Simulation summary

a Tl<sub>2</sub>Hg<sub>3</sub>Te<sub>4</sub>(001) slab (space group C2/c) was studied in r²SCAN+rVV10, where its ionization potential equals 4.9 eV. Within r²SCAN+rVV10, a PbTiO<sub>3</sub>(0001) slab (space group R-3) is found to have an ionization potential of 4.7 eV. In the lab, PbTiO3 (P4mm) shows an ionisation energy of 6.9 eV (valence band maximum relative to vacuum). a CsSbO<sub>3</sub>(0001) slab (space group R-3) was studied in r²SCAN+rVV10, where its ionization potential equals 3.8 eV. a CuBe<sub>2</sub>GaSe<sub>4</sub>(102) slab (space group I-42m) was studied in r²SCAN, where its ionization potential equals 5.2 eV. a Rb<sub>3</sub>AuSn<sub>4</sub>(110) slab (space group Pmmn) was studied in r²SCAN+rVV10, where its ionization potential equals 2.4 eV. Within r²SCAN+rVV10, a Ba<sub>2</sub>MgSi<sub>2</sub>O<sub>7</sub>(110) slab (space group C2/c) is found to have an ionization potential of 5.9 eV. an Y<sub>2</sub>ScN<sub>3</sub>(10-12) slab (space group P-3m1) was studied in r²SCAN, where its ionization potential equals 3.4 eV. Within r²SCAN+rVV10, an AgZnGaTe<sub>3</sub>(010) slab (space group Cm) is found to have an ionization potential of 5.3 eV. Within r²SCAN, a CaAs<sub>2</sub>(100) slab (space group I4<sub>1</sub>22) is found to have an ionization potential of 3.6 eV. Within r²SCAN, a LaTa<sub>3</sub>O<sub>9</sub>(10-1) slab (space group P2<sub>1</sub>/m) is found to have an ionization potential of 7.0 eV. The (010) surface of Cu2CdSiS4 (space group Pmn21) was studied in r²SCAN, where its ionization potential equals 5.3 eV. Within r²SCAN, the (112) surface of Ba5Bi2O2 (space group P4/mmm) is found to have an ionization potential of 3.0 eV.